{"formula": "CuCdGaS3", "sg": "C2221", "case": "(201) surface", "xc": "r2SCAN+rVV10", "surface energy [J/m²]": 0.71}